Computed values

[LDA] polar orthorhombic (Pca21) ZrO2 with Ca on 3.12% of the cation sites and compensating vacancies on 1.56% of the O sites, clamped to the polar phase's (111) plane at -1% biaxial strain, in its own lowest orientation, one quasi-random Zr31CaO63 cell (remark: not checked against measurements): relative energy with respect to the ferroelectric Pca2_1 film = 0.0 meV per formula unit